First-principles data

Compound	Symmetry	Functional	Result
Hg center in Al₁₈Ga₁₈N₃₆	-	HSE06 configuration-coordinate curves (equal parabolas), with PBE+U band edges corrected to HSE06	barrier to hole capture 0.763 eV
BP, doped with 10^18 cm⁻³ Si, grown at 1100 °C with anion share 0.7	-	r2SCAN	log10 of the holes per cm³ 17.73; acceptor level 0.0762 eV; supersaturation 0.0514 eV
(001) Ba₃Mo₄Ru₂P₆ surface	I4/mmm	GGA-PBE	surface energy 0.63 J/m²
Mg₅Cu₃Sb₅	Imm2	r²SCAN	energy above competing phases 29 meV/atom; states at Fermi level 0.31 per eV per atom